First-principles data

- Zn4HgSeTe4 (P1): DFT-PBEsol ΔHf -0.37 eV per atom
- Sr2Pd3InSn4 (P-4m2), neutral Pd vacancy (8-fold site), 30-atom cell, from the pure elements: optB88-vdW (remark: doubtful: it includes the strain energy of another functional's geometry) formation energy 1.07 eV
- Sr₂CaPt₇Al₂ (C2/m), Ge on the Al site (Ge(Al)), 1/6 substitution: DFT-PBEsol energy of substitution 0.75 eV
- SrRuIr2Ga4 (R-3m), Ca substituting for Sr, 1 in 4: r²SCAN+SOC (remark: doubtful: it includes the strain energy of another functional's geometry) energy of substitution 0.01 eV
- Y₁₀In₃Te₃ (P6̄2m), neutral Te vacancy (V(Te)), 32-atom host supercell, chemical potentials taken from the elemental phases: DFT-r2SCAN formation energy 4.33 eV
- Ba3YHf2O9 (P-3m1), neutral Ba vacancy (site 2 of 2), 30-atom cell: DFT-HSE06 mean density of states in a window of roughly ±0.4 eV centred on EF 0.589 states/eV per atom
- Pb₃Cd₅S₆Te₂ (Cm), neutral Cd vacancy (V(Cd)) (site 4 of 5), 32-atom host supercell, chemical potentials taken from the elemental phases: optPBE-vdW (remark: doubtful: it includes the strain energy of another functional's geometry) formation energy 1.52 eV
- Cs₂Sn₂O₃ (R3̄m), Ba on the Cs site (Ba(Cs)) (site 2 of 2), Ba doping level: 6.25%: rev-vdW-DF2 calculated width of the largest electronic gap close to EF 0.811 eV, calculated E_gap (HOMO-LUMO) 0.000 eV